At the r2SCAN+rVV10 level, polar o-Hf$_{0.5}$Zr$_{0.5}$O$_{2}$ co-doped with cation-site Gd (12.5%) and anion-site F (6.25%) (stress-free, one quasi-random Hf14Zr14Gd4O60F4 cell) shows an average Bader charge of Gd of 2.22 e, an average Bader charge of Hf of 2.73 e, an average Bader charge of Zr of 2.69 e, an average Bader charge of O of -1.36 e and an average Bader charge of F of -0.82 e.